First-principles data

crystal	space group	theory	visible light transmittance of a 10 nm film [%]	width of the hyperbolic region [eV]	absorptive part ε$_2$ of the interband dielectric function averaged from 800 to 2500 nm
SrRuGa$_2$	R$\bar{3}$m, no. 166	r²SCAN	36	0.21	32